## Y2Re4SiGeC2 in Amm2
PBE results
mean bond length at the Ge site for 6-fold coordination: 2.541 Å